Calculated properties

Within r2SCAN, an N vacancy in a stack of amorphous HfO₂ sandwiched between TiN(001) electrodes, with an excess of 5.2 O per nm² (topmost electrode plane facing the oxide at interface 1, 1 Hf + 5 Ti ligands, Ns = 8.6×10¹³ cm⁻²) (remark: one site in one model; the defect moves or rebonds away from this site) is found to have a shortest distance across the vacancy, Ti-Ti of 3.04 Å.
Within r2SCAN, an N vacancy in a stack of amorphous HfO2 and amorphous SiO2 between TiN(001) electrodes with 1.7 more O per nm² (in the electrode's outer plane at interface 1 (with the amorphous HfO2), at a site bonded to 5 Ti, 8.6×10¹³ per cm²) (remark: one site in one model) is found to have a shortest distance across the vacancy, Ti-Ti of 3.07 Å.
Within r2SCAN, a V_N in a TiN(001)-electrode stack of amorphous ZrO₂ (in the interfacial atomic layer of the electrode at interface 1, 5 Ti nearest neighbours, areal density 8.6×10¹³ cm⁻²) (remark: one site in one model) is found to have a shortest distance across the vacancy, Ti-Ti of 3.06 Å.
an N vacancy in a stack of amorphous SiO₂ sandwiched between TiN(001) electrodes, with an excess of 1.7 O per nm² (at a depth of 4.2 Å into the electrode from interface 1, bonded to 6 Ti, 8.6×10¹³ cm⁻²) was studied in r2SCAN (remark: one site in one model), where its shortest distance across the vacancy, Ti-Ti equals 3.03 Å.